Simulation summary

According to PBE0, CaTiSiO5 (C2/c) has a formation energy from the elements of -3.20 eV atom⁻¹. In experiments on CaTiSiO5 (sphene), the formation enthalpy is -2603.3 kJ/mol (298 K).
According to PBE, mullite-type Bi2Ga4O9 has a formation energy from the elements of -1.63 eV atom⁻¹.